Simulation summary

gas-phase abstraction Mo((CH3)3CN)2Cl2 + H → Mo(CH3C(CH2)(CH3)N)((CH3)3CN)Cl2 + H2 by transition-state theory with Eckart tunneling on r2SCAN-D4//ωB97X-D3(BJ) (remark: not checked against measurements) -> log10 of the rate constant in cm³ molecule⁻¹ s⁻¹ (100 °C, high-pressure limit) -12.3, log10 of the rate constant in cm³ molecule⁻¹ s⁻¹ (200 °C, high-pressure limit) -11.9, log10 of the rate constant in cm³ molecule⁻¹ s⁻¹ (300 °C, high-pressure limit) -11.7, log10 of the rate constant in cm³ molecule⁻¹ s⁻¹ (400 °C, high-pressure limit) -11.5
exchange reaction HfH(CH3O)3(g) + AlH3(g) → HfH2(CH3O)2(g) + AlH2(CH3O)(g) by transition-state theory with Eckart tunneling on CCSD(T)//ωB97X-D3(BJ) (remark: not checked against measurements; in ωB97M-V at 300 °C it's limited by the products' separation, so only an upper bound; overstated, as the saddle lies below the reactants; the pair may be trapped as a complex; its basis overbinds saddles with such heavy atoms, so the barrier is probably too low) -> log10 of the rate constant in cm³ molecule⁻¹ s⁻¹ (100 °C, high-pressure limit) -14.8, log10 of the rate constant in cm³ molecule⁻¹ s⁻¹ (200 °C, high-pressure limit) -13.1, log10 of the rate constant in cm³ molecule⁻¹ s⁻¹ (300 °C, high-pressure limit) -12.0, log10 of the rate constant in cm³ molecule⁻¹ s⁻¹ (400 °C, high-pressure limit) -11.2
the gas-phase ligand exchange Ir(acac)3 + BH3 → IrH(acac)2 + BH2OC(CH3)(CHC(CH3)(O)), acac: acetylacetonate by transition-state theory with Eckart tunneling on PW6B95-D3(BJ)//ωB97X-D3(BJ) (remark: not checked against measurements) -> log10 of the rate constant in cm³ molecule⁻¹ s⁻¹ (100 °C, high-pressure limit) -15.7, log10 of the rate constant in cm³ molecule⁻¹ s⁻¹ (200 °C, high-pressure limit) -15.2, log10 of the rate constant in cm³ molecule⁻¹ s⁻¹ (300 °C, high-pressure limit) -14.8, log10 of the rate constant in cm³ molecule⁻¹ s⁻¹ (400 °C, high-pressure limit) -14.5
gas-phase reaction between CoH(PF3)4 and atomic H yielding Co(PF3)4 and H2 by abstraction by transition-state theory with Eckart tunneling on PW6B95-D3(BJ)//ωB97X-D3(BJ) (remark: not checked against measurements; in ωB97M-V at 300 °C it's limited by collisions, so only an upper bound; part of the path wasn't followed, so the barrier may be higher; overstated, as the saddle lies below the reactants) -> log10 of the rate constant in cm³ molecule⁻¹ s⁻¹ (100 °C, high-pressure limit) -8.7, log10 of the rate constant in cm³ molecule⁻¹ s⁻¹ (200 °C, high-pressure limit) -8.6, log10 of the rate constant in cm³ molecule⁻¹ s⁻¹ (300 °C, high-pressure limit) -8.6, log10 of the rate constant in cm³ molecule⁻¹ s⁻¹ (400 °C, high-pressure limit) -8.5
gas-phase proton-transfer reaction W(CH3O)Cl5 + CH3OH → W(CH3O)2Cl4 + HCl by transition-state theory with Eckart tunneling on PBE0-D3(BJ)//ωB97X-D3(BJ) (ωB97X-V for some structures) (remark: the same calculation in ωB97M-V missed its lab check on rates; part of the path wasn't followed, so the barrier may be higher) -> log10 of the rate constant in cm³ molecule⁻¹ s⁻¹ (100 °C, high-pressure limit) -24.3, log10 of the rate constant in cm³ molecule⁻¹ s⁻¹ (200 °C, high-pressure limit) -22.4, log10 of the rate constant in cm³ molecule⁻¹ s⁻¹ (300 °C, high-pressure limit) -21.1, log10 of the rate constant in cm³ molecule⁻¹ s⁻¹ (400 °C, high-pressure limit) -20.2
the gas-phase protolysis Ta(CH3)Cl2I2 + HI → TaCl2I3 + CH4 by transition-state theory with Eckart tunneling on ωB97M-V//ωB97X-D3(BJ) (remark: this method missed its lab check on rates) -> log10 of the rate constant in cm³ molecule⁻¹ s⁻¹ (100 °C, high-pressure limit) -20.7, log10 of the rate constant in cm³ molecule⁻¹ s⁻¹ (200 °C, high-pressure limit) -19.4, log10 of the rate constant in cm³ molecule⁻¹ s⁻¹ (300 °C, high-pressure limit) -18.5, log10 of the rate constant in cm³ molecule⁻¹ s⁻¹ (400 °C, high-pressure limit) -17.9
homogeneous gas-phase ligand metathesis W(CH3)6 + SiH3N(CH3)2 → W(N(CH3)2)(CH3)5 + SiH3CH3 by transition-state theory with Eckart tunneling on ωB97M-V//ωB97X-D3(BJ) (remark: not checked against measurements) -> log10 of the rate constant in cm³ molecule⁻¹ s⁻¹ (100 °C, high-pressure limit) -39.0, log10 of the rate constant in cm³ molecule⁻¹ s⁻¹ (200 °C, high-pressure limit) -34.6, log10 of the rate constant in cm³ molecule⁻¹ s⁻¹ (300 °C, high-pressure limit) -31.8, log10 of the rate constant in cm³ molecule⁻¹ s⁻¹ (400 °C, high-pressure limit) -29.8
the gas-phase reaction CoCp2 + SiF(OSiH3)3 → CoCpF + Si(OSiH3)3(cyclo[CHCHCHCHCH]), second reactant: a molecular model of a fluoride; surface modeled: silica by transition-state theory with Eckart tunneling on ωB97M-V//ωB97X-D3(BJ) (remark: not checked against measurements; needs a change of spin, so may be far slower; another path, which needs no crossing of spins, may set the rate) -> log10 of the rate constant in cm³ molecule⁻¹ s⁻¹ (100 °C, quartet path, high-pressure limit) -34.7, log10 of the rate constant in cm³ molecule⁻¹ s⁻¹ (200 °C, quartet path, high-pressure limit) -30.7, log10 of the rate constant in cm³ molecule⁻¹ s⁻¹ (300 °C, quartet path, high-pressure limit) -28.1, log10 of the rate constant in cm³ molecule⁻¹ s⁻¹ (400 °C, quartet path, high-pressure limit) -26.2
the gas-phase protolysis Ir(Me-amd)(CO)2 + HCOOH → Ir(HCOO)(CO)2 + HMe-amd, HMe-amd: N,N'-dimethylacetamidine, Me-amd: N,N'-dimethylacetamidinate by transition-state theory with Eckart tunneling on PBE0-D3(BJ)//ωB97X-D3(BJ) (remark: the same calculation in ωB97M-V missed its lab check on rates) -> log10 of the rate constant in cm³ molecule⁻¹ s⁻¹ (100 °C, high-pressure limit) -19.1, log10 of the rate constant in cm³ molecule⁻¹ s⁻¹ (200 °C, high-pressure limit) -18.4, log10 of the rate constant in cm³ molecule⁻¹ s⁻¹ (300 °C, high-pressure limit) -17.8, log10 of the rate constant in cm³ molecule⁻¹ s⁻¹ (400 °C, high-pressure limit) -17.4
protonolysis channel of the gas-phase GaF3 + CH3C(O)OH reaction leading to Ga(CH3C(O)O)F2 + HF by transition-state theory with Eckart tunneling on ωB97M-V//ωB97X-D3(BJ) (remark: this method missed its lab check on rates; in ωB97M-V at 300 °C it's limited by collisions, so only an upper bound; overstated, as the saddle lies below the reactants) -> log10 of the rate constant in cm³ molecule⁻¹ s⁻¹ (100 °C, high-pressure limit) -9.5, log10 of the rate constant in cm³ molecule⁻¹ s⁻¹ (200 °C, high-pressure limit) -9.4, log10 of the rate constant in cm³ molecule⁻¹ s⁻¹ (300 °C, high-pressure limit) -9.4, log10 of the rate constant in cm³ molecule⁻¹ s⁻¹ (400 °C, high-pressure limit) -9.4
exchange reaction Ta(CH3)3Cl2(g) + GeH4(g) → TaH(CH3)2Cl2(g) + GeH3CH3(g) by transition-state theory with Eckart tunneling on PW6B95-D3(BJ)//ωB97X-D3(BJ) (remark: not checked against measurements) -> log10 of the rate constant in cm³ molecule⁻¹ s⁻¹ (100 °C, high-pressure limit) -34.3, log10 of the rate constant in cm³ molecule⁻¹ s⁻¹ (200 °C, high-pressure limit) -30.1, log10 of the rate constant in cm³ molecule⁻¹ s⁻¹ (300 °C, high-pressure limit) -27.3, log10 of the rate constant in cm³ molecule⁻¹ s⁻¹ (400 °C, high-pressure limit) -25.3
gas-phase WO2Cl2 + CH3CH(CH3)OH ⟶ WO2(CH3CH(CH3)O)Cl + HCl by transition-state theory with Eckart tunneling on ωB97M-V//ωB97X-D3(BJ) (remark: this method missed its lab check on rates) -> log10 of the rate constant in cm³ molecule⁻¹ s⁻¹ (100 °C, high-pressure limit) -17.0, log10 of the rate constant in cm³ molecule⁻¹ s⁻¹ (200 °C, high-pressure limit) -16.8, log10 of the rate constant in cm³ molecule⁻¹ s⁻¹ (300 °C, high-pressure limit) -16.5, log10 of the rate constant in cm³ molecule⁻¹ s⁻¹ (400 °C, high-pressure limit) -16.3
gas-phase proton-transfer reaction Ga(CH3)2(NH2) + NH3 → Ga(CH3)(NH2)2 + CH4 by transition-state theory with Eckart tunneling on PBE0-D3(BJ)//ωB97X-D3(BJ) (remark: the same calculation in ωB97M-V missed its lab check on rates) -> log10 of the rate constant in cm³ molecule⁻¹ s⁻¹ (100 °C, high-pressure limit) -24.1, log10 of the rate constant in cm³ molecule⁻¹ s⁻¹ (200 °C, high-pressure limit) -22.0, log10 of the rate constant in cm³ molecule⁻¹ s⁻¹ (300 °C, high-pressure limit) -20.4, log10 of the rate constant in cm³ molecule⁻¹ s⁻¹ (400 °C, high-pressure limit) -19.2
the gas-phase protolysis WO2ClF + HF → WO2F2 + HCl by transition-state theory with Eckart tunneling on ωB97M-V//ωB97X-D3(BJ) (remark: this method missed its lab check on rates) -> log10 of the rate constant in cm³ molecule⁻¹ s⁻¹ (100 °C, high-pressure limit) -18.0, log10 of the rate constant in cm³ molecule⁻¹ s⁻¹ (200 °C, high-pressure limit) -17.1, log10 of the rate constant in cm³ molecule⁻¹ s⁻¹ (300 °C, high-pressure limit) -16.5, log10 of the rate constant in cm³ molecule⁻¹ s⁻¹ (400 °C, high-pressure limit) -16.0
gas-phase protolysis Ru(C2H5)Cp(CO)2 + HBr → RuCpBr(CO)2 + C2H6 by transition-state theory with Eckart tunneling on PW6B95-D3(BJ)//ωB97X-D3(BJ) (remark: the same calculation in ωB97M-V missed its lab check on rates) -> log10 of the rate constant in cm³ molecule⁻¹ s⁻¹ (100 °C, high-pressure limit) -22.6, log10 of the rate constant in cm³ molecule⁻¹ s⁻¹ (200 °C, high-pressure limit) -20.8, log10 of the rate constant in cm³ molecule⁻¹ s⁻¹ (300 °C, high-pressure limit) -19.6, log10 of the rate constant in cm³ molecule⁻¹ s⁻¹ (400 °C, high-pressure limit) -18.7
gas-phase protolysis Ni(CH2CHCH2)Cp + HN(CH3)2 → Ni(N(CH3)2)Cp + CH3CHCH2 by transition-state theory with Eckart tunneling on PBE0-D3(BJ)//ωB97X-D3(BJ) (remark: the same calculation in ωB97M-V missed its lab check on rates; needs a change of spin, so may be far slower) -> log10 of the rate constant in cm³ molecule⁻¹ s⁻¹ (100 °C, triplet path, high-pressure limit) -23.0, log10 of the rate constant in cm³ molecule⁻¹ s⁻¹ (200 °C, triplet path, high-pressure limit) -21.1, log10 of the rate constant in cm³ molecule⁻¹ s⁻¹ (300 °C, triplet path, high-pressure limit) -19.7, log10 of the rate constant in cm³ molecule⁻¹ s⁻¹ (400 °C, triplet path, high-pressure limit) -18.8